Simulation summary

## diamond cubic silicon (space group Fd-3m, no. 227), interstitial Os, defect charge 0, spin quantum number 1, point symmetry close to -43m (T_d)
HSE06 results
total net spin on osmium atoms: 0.88 electrons
total net spin on silicon atoms: 1.12 electrons